Computed values

Task: estimate the rev-vdW-DF2 result for C2H2/Ru(0001).
Answer: shortest C-Ru distance (adsorbate C, surface Ru) 2.14 angstrom, d(C–H) in the adsorbate 1.10 angstrom and adsorbate C–C bond length 1.43 angstrom